Simulation summary

According to RPBE//rev-vdW-DF2, bond cleavage in SiH4* giving SiH3* + H* on Si-terminated C54-TiSi2(111) after preadsorption of 10.3 Cl atoms nm⁻² (supercell area of 1.36 nm²) (remark: the surface itself rearranges; the layer rearranges into a lower form than its reference; the layer has a lower arrangement that the search missed; counts from the reactant's rearranged layer; the top may be too high, as its layer is in a higher form than the reactant's; may include a further rebuilding of the surface; the reactant is unbound in this method, so this means little) has a transition-state energy relative to the adsorbed reactant of 1.94 eV. At the ωB97M-V//ωB97X-D3(BJ) level, the gas-phase reaction e + AsOCl2 → AsOCl + Cl⁺ + 2e (remark: not checked against measurements) shows a thermochemical threshold at 0 K of 14.24 eV.